DFT results

Crystal	Case	Method	Remark	Site-averaged magnitude of the ⁷¹Ga NMR quadrupolar coupling C_Q (19 such Ga sites) [MHz]	Absolute ⁷¹Ga C_Q (lowest of 19 sites where that metal is Ga) [MHz]	Maximum absolute ⁷¹Ga quadrupolar coupling constant C_Q among 19 sites where that atom is Ga [MHz]	1σ width of the distribution of ⁷¹Ga quadrupolar coupling magnitudes C_Q over 19 sites where that atom is gallium [MHz]
a-InGaZnO$_{4}$ (cooling rate 3 K/ps)	metal with a share of the trapped electrons at an O vacancy (charge 0)	HSE06 on r2SCAN geometries	such values missed their lab check; a learned potential made the glass	22.8	11.6	49.6	9.0